Computed values

Compound, Case, Functional, Remark, net charge on Zr from ground-state IAO population analysis [e]
o-Hf0.5Zr0.5O2(100)/a-SiO2 heterostructure, Zr atom (bonded to 7 O at 2.02 to 2.31 Å; 2.2 Å from the defect's centre; 6.3 Å into the orthorhombic Hf0.5Zr0.5O2 from the interface) at an O vacancy (charge +2; 5.7 Å into the orthorhombic Hf0.5Zr0.5O2 from the interface) in a stack, HSE06, one small model of the interface; the alloy is an ordered stand-in; atoms move off their sites; the defect has rebonded away from its first site, 1.63